First-principles data

DD-RSH-CAM predicts that Be substituting for S (site 1 of 2) in S (space group P32) (1 in 27) has a theoretical widest gap near the Fermi level of 3.253 eV and a theoretical gap between filled and empty levels of 3.253 eV. Experimentally, undoped S (Fddd) has a band gap of 2.6 eV (300 K).
PET-OMat-S (machine-learned potential) gives a neutral Co vacancy defect (14-fold site) in orthorhombic Fe5Co6Si (space group No. 71) (24-atom cell, from the pure elements) a formation energy of 1.48 eV.